First-principles data

| Crystal | Space group | Method | Remark | ΔH_f [eV per atom] |
|---|---|---|---|---|
| ZrWO5 | Pmc21, orthorhombic | r2SCAN+rVV10 | doubtful: it includes the strain energy of another functional's geometry | -2.65 |
| Hf3ZrTiN5 | Imm2 | GGA-PBE | - | -1.74 |
| Li2AuF5 | Cmcm | PBE+D3(BJ) | - | -1.95 |
| La3Pt3Sb4 | I-43d | GGA-PBEsol | - | -1.09 |
| Y3TaO7 | Cmme, orthorhombic | AM05 | doubtful: it includes the strain energy of another functional's geometry | -3.26 |
| H3Cu2O3I | R-3m | GGA-PBEsol | doubtful | -0.72 |
| RhCo3 | P-6m2, hexagonal | GGA-PBE | - | 0.05 |
| Sn3Si4C5Ge2 | Cm, monoclinic | PBE+SOC | doubtful: it includes the strain energy of another functional's geometry | 0.39 |
| LaBiAl2O6 | R32 | GGA-PBEsol | - | -2.83 |
| IrCo4Ni2 | Cm, monoclinic | PET-OMat-S (machine-learned potential) | - | 0.03 |
| Sr2Mn3CuO6 | Fmmm, orthorhombic | PBE+U | - | -1.96 |
| TiSiC2 | P3m1, trigonal | SCAN | doubtful: it includes the strain energy of another functional's geometry | 0.27 |
| W2RuPt | Pmm2, orthorhombic | r²SCAN | - | -0.08 |
| ordered Cd0.4Hg0.4Zn0.2S | Imm2, orthorhombic | GGA-PBEsol | - | -0.47 |
| ordered Sn0.1Ge0.1Si0.8 | R3m, rhombohedral | r²SCAN | doubtful: it includes the strain energy of another functional's geometry | 0.08 |
| ordered WS1.5Se0.5 | P3m1, trigonal | PBE+D3(BJ) | - | -0.84 |
| PbGe2Si7 | R3m, rhombohedral | GGA-PBE | - | 0.16 |
| HfMo4CN4 | Imm2, orthorhombic | PET-MAD-S 1.6 (machine-learned potential) | - | -0.56 |
| LiYFeF6 | Cc, monoclinic | PBE+U | - | -3.55 |
| NbZrO4 | P-4m2, tetragonal | LDA | doubtful: it includes the strain energy of another functional's geometry | -3.33 |
| Nd2ZnTiO6 | P4/mmm, tetragonal | revTPSS | doubtful: it includes the strain energy of another functional's geometry | -2.80 |
| Na3ScAs2 | Cmmm | PET-MAD-S 1.6 (machine-learned potential) | doubtful: it relaxed to a cell whose proportions differ from the given one's by over 8% | -0.57 |
| CrNb2CN2 | Imm2 | GGA-PBEsol | - | -0.80 |
| Sr2NbRuO6 | I4/m | SevenNet-l3i5 (machine-learned potential) | - | -2.36 |
| InGaAlP3 | P3m1, trigonal | GGA-PBEsol | doubtful: it includes the strain energy of another functional's geometry | -0.36 |
| MoHfS4 | Cmmm | GGA-PBE | doubtful: it includes the strain energy of another functional's geometry | -0.87 |
| Cd4CBr4 | I4/mmm, tetragonal | GGA-PBE | - | -0.12 |
| ZrSi4Ge5 | I-4m2, tetragonal | GGA-PBE | - | 0.15 |
| ZnMnTe2 | R3m, rhombohedral | PET-OMat-S (machine-learned potential) | not the ground state | -0.29 |
| ordered Sn0.75Si0.25 | P3m1, trigonal | PET-MAD-S 1.6 (machine-learned potential) | - | 0.13 |
| WV3Se7Te | P3m1, trigonal | r2SCAN+rVV10 | doubtful: it includes the strain energy of another functional's geometry | -0.70 |
| NiCu2 | Immm | r²SCAN | - | 0.04 |